| compound | symmetry | case | method | remark | result |
|---|---|---|---|---|---|
| Li5Cl4Br | Immm | +2.4% biaxial strain in the (010) plane, other dimensions held | CHGNet 0.3.0+D3(BJ) (machine-learned potential) | - | elastic strain energy 4.621 meV per atom; average in-plane normal stress (+ tensile, − compressive) 1.746 GPa |
| Ti<sub>3</sub>V<sub>2</sub>Ge<sub>3</sub> | P6<sub>3</sub>/mcm | +1.6% [0001] uniaxial strain | MACE-MPA-0 (machine-learned potential) | - | elastic strain energy 3.550 meV per atom; uniaxial tensile stress (negative in compression) 4.576 GPa |
| Pb<sub>3</sub>ZrTi<sub>2</sub>O<sub>9</sub> | Pmm2 | -1% (001) biaxial strain | PBEsol | - | elastic strain energy 1.268 meV per atom; average in-plane normal stress (+ tensile, − compressive) -1.420 GPa |
| monoclinic cobalt monogermanide | C2/m | +2.4% (001) biaxial strain | PET-OMAD-S (machine-learned potential) | - | elastic strain energy 13.68 meV per atom; average in-plane normal stress (+ tensile, − compressive) 6.808 GPa |
| Ti<sub>5</sub>V<sub>2</sub>C<sub>2</sub>N<sub>5</sub> | R3m | -1.5% (0001) biaxial strain | PET-OMAD-S (machine-learned potential) | - | elastic strain energy 6.520 meV per atom; average in-plane normal stress (+ tensile, − compressive) -7.608 GPa |
| thallium tetrafluoroaluminate | P4/mmm | -1.5% [001] uniaxial strain | PBEsol | - | elastic strain energy 1.107 meV per atom; uniaxial tensile stress (negative in compression) -1.230 GPa |
| Ca<sub>2</sub>In | Pnma | -2% (001) biaxial strain | PET-OMAD-S (machine-learned potential) | - | elastic strain energy 4.976 meV per atom; average in-plane normal stress (+ tensile, − compressive) -1.345 GPa |
| Cu3In2AlO6 | C2/m | +1.5% biaxial strain in the (010) plane | PBE | doubtful: it includes the strain energy of another functional's geometry | elastic strain energy -4.109 meV per atom |
| Y3Ge6N11 | P4bm | +1% biaxial strain in the (001) plane | PBEsol | - | elastic strain energy 1.469 meV per atom; average in-plane normal stress (+ tensile, − compressive) 2.006 GPa |
| La<sub>2</sub>YAl<sub>3</sub>O<sub>9</sub> | Cmmm | +1% (001) biaxial strain | MACE-MPA-0 (machine-learned potential) | - | elastic strain energy 2.453 meV per atom; average in-plane normal stress (+ tensile, − compressive) 3.574 GPa |
| ordered NiGe<sub>0.5</sub>Si<sub>0.5</sub> | P2<sub>1</sub>/m | +2.4% [100] uniaxial strain, lateral dimensions fixed | CHGNet 0.3.0 (machine-learned potential) | - | elastic strain energy 3.895 meV per atom; uniaxial tensile stress (negative in compression) 3.853 GPa |
| ZrCuInBi | P4/nmm | +1% biaxial strain in the (001) plane | MACE-MPA-0 (machine-learned potential) | - | elastic strain energy 1.679 meV per atom; average in-plane normal stress (+ tensile, − compressive) 1.198 GPa |
| Sn<sub>5</sub>SbAs<sub>6</sub> | Cm | -0.5% (100) biaxial strain | PBE+D3(BJ) | doubtful: it includes the strain energy of another functional's geometry | elastic strain energy -1.240 meV per atom |
| Cu2ZnSnS4 | I-4 | +1% biaxial strain in the (001) plane | r2SCAN | - | elastic strain energy 0.948 meV per atom; average in-plane normal stress (+ tensile, − compressive) 0.797 GPa |
| magnesium antimonide | P-3m1 | -1.5% (0001) biaxial strain | MACE-MPA-0+D3(BJ) (machine-learned potential) | - | elastic strain energy 3.225 meV per atom; average in-plane normal stress (+ tensile, − compressive) -1.376 GPa |
| WMoS<sub>2</sub>Se<sub>2</sub> | P3m1 | +1.2% (0001) biaxial strain | rev-vdW-DF2 | - | elastic strain energy 4.180 meV per atom; average in-plane normal stress (+ tensile, − compressive) 2.824 GPa |
| stannite-type Cu<sub>2</sub>HgSnSe<sub>4</sub> | - | +4.5% [001] uniaxial strain, lateral dimensions fixed | r2SCAN | - | elastic strain energy 10.97 meV per atom; uniaxial tensile stress (negative in compression) 3.213 GPa |
| FeCoNi<sub>2</sub> | Pmm2 | +1% [001] uniaxial strain, lateral dimensions fixed | MACE-MPA-0 (machine-learned potential) | - | elastic strain energy 1.069 meV per atom; uniaxial tensile stress (negative in compression) 3.001 GPa |
| ordered FeGe<sub>0.25</sub>Si<sub>0.75</sub> | R3 | (0001) plane strained biaxially by +2%, remaining dimensions unchanged | MACE-MPA-0 (machine-learned potential) | - | elastic strain energy 11.09 meV per atom; average in-plane normal stress (+ tensile, − compressive) 7.402 GPa |
| ordered TiS<sub>1.5</sub>Se<sub>0.5</sub> | - | freestanding sheet, uniaxial strain of +2% parallel to the shortest primitive vector | PBE | - | elastic strain energy 2.878 meV per atom; in-plane uniaxial stress (+ tensile, − compressive) 1.388 N/m |
| zinc-blende gallium(III) nitride | - | +1.5% [111] uniaxial strain | LDA | - | elastic strain energy 2.772 meV per atom; uniaxial tensile stress (negative in compression) 5.521 GPa |
| TaW | P2/m | +1% [100] uniaxial strain, lateral dimensions fixed | PET-MAD-S 1.6 (machine-learned potential) | - | elastic strain energy 1.492 meV per atom; uniaxial tensile stress (negative in compression) 2.786 GPa |
| AuCuSn<sub>2</sub> | P-3m1 | -2.4% [0001] uniaxial strain | PET-OMAD-S (machine-learned potential) | - | elastic strain energy 4.057 meV per atom; uniaxial tensile stress (negative in compression) -2.952 GPa |
| Zr<sub>2</sub>VRu<sub>3</sub>Si<sub>3</sub> | Amm2 | (001) plane strained biaxially by +2.4%, remaining dimensions unchanged | MACE-MPA-0 (machine-learned potential) | - | elastic strain energy 22.78 meV per atom; average in-plane normal stress (+ tensile, − compressive) 9.306 GPa |